First-principles data

Calculations on a Si dangling bond (backed by three O) with added NH2 near the interface of SiO2 on Si(001) (at a depth of 3.1 Å in amorphous SiO2 from interface 1) with r2SCAN (remark: one site in one model; the site was built around H, so may be tight; a lower structure may be missing; not checked against measurements) yield a passivation reaction energy (negative if exothermic) exchanging atoms with N2 molecules and H2 molecules (Fermi level at mid-gap of Si) of -3.77 eV and a passivation reaction energy ΔEr (products minus reactants, NH3 source, 1/2 H2 by-product, EF at mid-gap of Si) of -2.78 eV. Calculations on a C dangling bond (backed by three Si) with added NH2 near the interface of SiO2 on the polar faces of 4H-SiC (0.9 Å into the 4H-SiC from interface 2, the C face, (000-1), of 4H-SiC against SiO2) with HISS (remark: one site in one model; the site was built around H, so may be tight; a lower structure may be missing; not checked against measurements) yield a passivation reaction energy (negative if exothermic) exchanging atoms with N2 molecules and H2 molecules (Fermi level at mid-gap of 4H-SiC) of -1.46 eV and a passivation reaction energy (negative if exothermic) from NH3, releasing 1/2 H2 (Fermi level at mid-gap of 4H-SiC) of -0.23 eV.